Computed values

orthorhombic Hf2TiSnZn2N2 in Amm2 by SOGGA11 (remark: doubtful: the cell and its end members may not have kept one structure) -> enthalpy of mixing ΔH_mix from the Cmcm end members HfTiZnN and HfSnZnN 233.2 meV per atom